First-principles data

KSbS2 [C2/c] (temperature: 600, bands: hse06, doping: 21) was studied in Boltzmann transport at a constant relaxation time (r2SCAN's bands fitted to HSE06's, with spin-orbit coupling), where its Seebeck coefficient at 600 K and an electron concentration of 10²¹ cm⁻³ in the constant relaxation time approximation equals -118 μV/K, its electron transport effective mass at 600 K and a carrier density of 10²¹ cm⁻³ equals 0.72 m_e, its Fermi surface complexity factor at an electron concentration of 10²¹ cm⁻³ and 600 K equals 5.4, its power factor S²σ at optimal electron doping at 600 K for a relaxation time of 10 fs equals 54.8 μW/(cm K²), its (S²σ)_max for electron doping along the highest-PF axis (CRTA, τ = 10 fs, T = 600 K) equals 82.7 μW/(cm K²) and its best-to-worst-axis S²σ ratio at 600 K, at the electron concentration that maximises the best-axis S²σ equals 44.8.
TiO2 [R-3] (temperature: 600, bands: hse06, doping: 21) was studied in Boltzmann transport at a constant relaxation time (r2SCAN's bands fitted to HSE06's, with spin-orbit coupling), where its Seebeck coefficient at 600 K and an electron concentration of 10²¹ cm⁻³ in the constant relaxation time approximation equals -119 μV/K, its electron transport effective mass at 600 K and a carrier density of 10²¹ cm⁻³ equals 2.97 m_e, its Fermi surface complexity factor at an electron concentration of 10²¹ cm⁻³ and 600 K equals 0.6, its power factor S²σ at optimal electron doping at 600 K for a relaxation time of 10 fs equals 15.0 μW/(cm K²), its (S²σ)_max for electron doping along the highest-PF axis (CRTA, τ = 10 fs, T = 600 K) equals 26.3 μW/(cm K²) and its best-to-worst-axis S²σ ratio at 600 K, at the electron concentration that maximises the best-axis S²σ equals 2.8.
Within a constant relaxation time in r2SCAN with spin-orbit coupling, L21 Fe2TiGe (temperature: 600, doping: 21) is found to have a Seebeck coefficient at 600 K and an electron concentration of 10²¹ cm⁻³ in the constant relaxation time approximation of -251 μV/K and a S (p-type, 10²¹ cm⁻³, 600 K, constant τ) of 73 μV/K.
Within Boltzmann transport at a constant relaxation time (r2SCAN's bands fitted to HSE06's, with spin-orbit coupling), BeNiO3 [#194] (temperature: 600, bands: hse06, doping: 21) is found to have a Seebeck coefficient at 600 K and an electron concentration of 10²¹ cm⁻³ in the constant relaxation time approximation of -172 μV/K, an electron transport effective mass at 600 K and a carrier density of 10²¹ cm⁻³ of 1.44 m_e, a Fermi surface complexity factor at an electron concentration of 10²¹ cm⁻³ and 600 K of 4.2, a power factor S²σ at optimal electron doping at 600 K for a relaxation time of 10 fs of 57.6 μW/(cm K²), a (S²σ)_max for electron doping along the highest-PF axis (CRTA, τ = 10 fs, T = 600 K) of 72.9 μW/(cm K²) and a best-to-worst-axis S²σ ratio at 600 K, at the electron concentration that maximises the best-axis S²σ of 2.6.
Within Boltzmann transport at a constant relaxation time (r2SCAN's bands fitted to HSE06's, with spin-orbit coupling), CoGeTe [#14] is found to have a Seebeck coefficient at 600 K and an electron concentration of 10²¹ cm⁻³ in the constant relaxation time approximation of -128 μV/K, a m*_cond (p = 10²¹ cm⁻³, T = 600 K) of 0.46 m_e, a S (p-type, 10²¹ cm⁻³, 600 K, constant τ) of 84 μV/K, a best-to-worst-axis S²σ ratio at 600 K, at the electron concentration that maximises the best-axis S²σ of 4.3, a ratio of the maximum p-type power factor along the best axis to the worst-axis power factor at the same carrier concentration and 600 K of 4.4 and a Fermi surface complexity factor at an electron concentration of 10²¹ cm⁻³ and 600 K of 6.6.
delafossite CuCoO2 [R-3m] (temperature: 600, bands: hse06, doping: 21) was studied in Boltzmann transport at a constant relaxation time (r2SCAN's bands fitted to HSE06's, with spin-orbit coupling), where its Seebeck coefficient at 600 K and an electron concentration of 10²¹ cm⁻³ in the constant relaxation time approximation equals -140 μV/K, its electron transport effective mass at 600 K and a carrier density of 10²¹ cm⁻³ equals 0.87 m_e, its Fermi surface complexity factor at an electron concentration of 10²¹ cm⁻³ and 600 K equals 5.7, its power factor S²σ at optimal electron doping at 600 K for a relaxation time of 10 fs equals 63.6 μW/(cm K²), its (S²σ)_max for electron doping along the highest-PF axis (CRTA, τ = 10 fs, T = 600 K) equals 68.5 μW/(cm K²) and its best-to-worst-axis S²σ ratio at 600 K, at the electron concentration that maximises the best-axis S²σ equals 1.1.
Within Boltzmann transport at a constant relaxation time (r2SCAN's bands fitted to HSE06's, with spin-orbit coupling), vacancy-ordered double perovskite cesium tellurium bromide (temperature: 600, bands: hse06, doping: 21) is found to have a Seebeck coefficient at 600 K and an electron concentration of 10²¹ cm⁻³ in the constant relaxation time approximation of -61 μV/K, an electron transport effective mass at 600 K and a carrier density of 10²¹ cm⁻³ of 0.80 m_e, a Fermi surface complexity factor at an electron concentration of 10²¹ cm⁻³ and 600 K of 1.5, a power factor S²σ at optimal electron doping at 600 K for a relaxation time of 10 fs of 25.8 μW/(cm K²), a (S²σ)_max for electron doping along the highest-PF axis (CRTA, τ = 10 fs, T = 600 K) of 25.8 μW/(cm K²) and a best-to-worst-axis S²σ ratio at 600 K, at the electron concentration that maximises the best-axis S²σ of 1.0.